crystal, space group, method, e–h directional contrast at the r²SCAN level
ordered In0.25Ga0.75Te, "R3m, rhombohedral", "derived from a calculation of effective masses (r2SCAN on HSE06+D3's structure, without spin-orbit coupling)", 7.8
InAlTe2, R3m, "derived from a calculation of effective masses (r2SCAN on HSE06+D3's structure, without spin-orbit coupling)", 9.2
InGeTe3, "R-3, rhombohedral", "derived from a calculation of effective masses (r2SCAN on HSE06+D3's structure, without spin-orbit coupling)", 2.1
CuGe2P3, "Cmc21, orthorhombic", "derived from a calculation of effective masses (r2SCAN on HSE06+D3's structure, without spin-orbit coupling)", 3.4